DFT results

formula	space group	case	theory	remark	result
SiH3(NiPr2) adsorbed on Ru(0001), with a quarter layer of O in hcp hollows (2×2)	-	coverage 0.99 per nm², intact	r2SCAN+rVV10	at best metastable, as a reacted form is lower in r2SCAN+rVV10	closest bonding distance of adsorbate Si to surface Ru 2.95 angstrom; closest bonding distance of adsorbate H to surface Ru 1.73 angstrom; maximum change in Si–H bond length upon adsorption 0.118 angstrom; maximum change in Si–N bond length upon adsorption -0.012 angstrom
amorphous SiO2 surface with an OH density of 4.1 nm⁻²	-	tetrakis(dimethylamido)hafnium adsorbed on a full inhibitor layer of benzotriazole (bound by benzotriazole + OH* → C6H4N3* + H2O; 2.1 per nm²), less one molecule per cell,, 1.45 nm² surface unit cell	HSE06-D3(BJ)//r2SCAN+rVV10	not checked against measurements; one patch of a glass that a learned potential made; the reference layer relaxed to a lower form; the slab has a lower form	molecular adsorption energy, E(surface + molecule) − E(surface) − E(molecule) -0.85 eV
amorphous HfO2 surface with an OH density of 6.7 nm⁻²	-	reaction O-[C5H13O2Si]* + HfCp2Me2 → O-Hf(C5H5)2Me* + [C5H13O2Si]Me* (HfCp2Me2 = bis(cyclopentadienyl)dimethylhafnium) at a full inhibitor layer of trimethoxy(propyl)silane (bound by Si(nPr)(OMe)3 + H* → SiC5H13O2* + CH4O; 2.5 per nm²), less one molecule per cell,, 1.19 nm² surface unit cell	ωB97M-V//r2SCAN+rVV10	not checked against measurements; an unconfirmed saddle; one patch of a glass that a learned potential made	saddle-point energy relative to the isolated reactants 0.94 eV; transition-state energy relative to the adsorbed state 2.13 eV
gaseous PtOBr2⁻	-	anion of: dibromooxoplatinum	ωB97M-V//ωB97X-D3(BJ)	-	spin multiplicity of the lowest electronic state 2
fcc Rh(111) / 1 atomic plane of bcc Ta(110) / fcc Rh(111) junction	-	bottom/middle/top, surface cell ratio 11:9:11, ε_max = 0.4%, in-plane rotation of close-packed rows between adjacent crystals 5° (lower interface), 5° (upper interface), twin-related leads	r2SCAN	an idealized interface	plane-to-plane distance from the lowest tantalum layer to the rhodium layer directly beneath it 2.21 angstrom; d_min(Rh–Ta) between the lower Rh and the Ta 2.62 angstrom
reaction Al(CH2CHCH2)(N(CH3)2)* → Al(N(CH3)2)* + CH2CHCH2* on Al/Co-terminated CoAl(110)	-	-	rev-vdW-DF2	this method puts whole depositions too far uphill	energy change of the surface reaction, each species adsorbed on its own -0.28 eV
SiC	P63mc, no. 186	polytype 4H, balanced biaxial tensile strain parallel to (0001), thickness free to relax	PBEsol	-	average biaxial true stress at 12% equibiaxial strain 41.9 GPa; average biaxial true stress at 14% equibiaxial strain 44.4 GPa; average biaxial true stress at 16% equibiaxial strain 46.1 GPa; average biaxial true stress at 18% equibiaxial strain 47.0 GPa; average biaxial true stress at 20% equibiaxial strain 47.3 GPa; average biaxial true stress at 22% equibiaxial strain 47.1 GPa
reactant-complex minimum on the gas-phase potential energy surface for the silylation CuI + SiH4 → Cu(SiH3) + HI	-	2S+1 = 1	r2SCAN-D4//ωB97X-D3(BJ)	not checked against measurements	298 K enthalpy referenced to the isolated reactants -103.7 kJ/mol